First-principles data

compound & symmetry & method & remark & result \\
\hline
AgP2 & P21/c & r²SCAN & without LO-TO splitting & highest optical phonon frequency at Γ 473 cm^-1 \\
TiTaWPt & P4mm & AM05 & - & enthalpy of formation -0.43 eV atom⁻¹ \\